crystal; method; remark; result
Ho₂O₃ (110) (Ia3̄) with a CoPt (100) (P4/mmm) overlayer; r²SCAN+rVV10 with HSE06 band edges; "this method failed a lab check: a barrier's change between two metals on one substrate; 4f levels left out"; "n-type barrier height 1.84 eV; p-type barrier height 3.70 eV"
Sn (100)/Al-terminated AlB₂ (101̄4) stack; r²SCAN+rVV10; -; "ideal work of separation 1.25 J m⁻²; work of adhesion Wad (at most 2γ_metal) 1.19 J m⁻²; equilibrium contact angle 0 °; interface distance d_int 2.01 Å"